Calculated properties

PBEsol gives V2FeCo3 (C2, monoclinic) a ⟨d⟩ from the Fe site to its 12 NNs of 2.496 angstrom.
r²SCAN gives Ga4Al4P5As3 (Pmm2, orthorhombic) (pressurized to 8 GPa) a calculated lowest direct band-gap energy E_dir of 1.703 eV.
optPBE-vdW gives BaCoSe2O8 (R-3) (spins up-up-down) a largest on-site spin moment of 2.580 μB and an energy relative to the state initialized with parallel spins of 1.383 meV per Co atom.
LDA predicts that TaRu4Al3 (P4/mmm, tetragonal) has a volume of 13.5 A^3/atom.
PBE0 predicts that InF3 (Pm-3m, cubic) has a calculated lowest direct band-gap energy E_dir of 7.579 eV. When InF3 (R-3c) is measured, the band gap is 8.2 eV.
LDA predicts that V3CrAl2C2 (P3m1, trigonal) has a calculated energy band gap of 0.00 eV.
r²SCAN gives ZrNbCr2Ge2 (P4mm, tetragonal) a volume of 15.6 A^3/atom.
r2SCAN+rVV10 gives CdSn3O4 (P4mm, tetragonal) a volume of 16.8 A^3/atom.
r²SCAN predicts that SrIn4As2 (C2/m, monoclinic) (in the BaIn4As2 lattice) has an electronic DOS in a window of about ±0.2 eV centered on the Fermi energy of 0.394 states/eV per atom.
r²SCAN predicts that MnAu2Ga (Fm-3m, cubic) has a crystallographic density Dx of 13.09 g cm⁻³, a mean nearest-neighbour distance of 2.775 angstrom, a unit-cell parameter a of 6.408 angstrom and a ⟨d⟩ from the Au site to its 8 NNs of 2.775 angstrom.
PBEsol gives CaAl2Sb (P4/mmm) a volume of 21.9 A^3/atom.
HISS predicts that IrNi4Ag (P3m1, trigonal) has an electronic DOS in a window of about ±0.2 eV centered on the Fermi energy of 0.316 states/eV per atom, a spin polarization near the Fermi level of -27.09 % and a largest on-site spin moment of 1.275 μB.
rev-vdW-DF2 gives C2H4O2SSe (Pc, monoclinic) (pressurized to 3 GPa) an average electron effective mass of 0.88 m₀.
MACE-MPA-0 (machine-learned potential) gives CdNi2 (Pnma, orthorhombic) a volume of 13.8 A^3/atom.
r2SCAN+rVV10 gives Pb2HfTiO6 (Fm-3m, cubic) a volume of 12.9 A^3/atom.
PBEsol predicts that RbCaH3 (Pm-3m) (+2.4% biaxial strain in the (001) plane, other dimensions held) (remark: doubtful) has a hole eff. mass (directional harmonic avg.) of 1.505 m₀.